Computed values

optB86b-vdW predicts that Zr3SiO8 [#10] (on the lattice of Sn3SiO8) has a CBM effective mass of 0.72 m_e.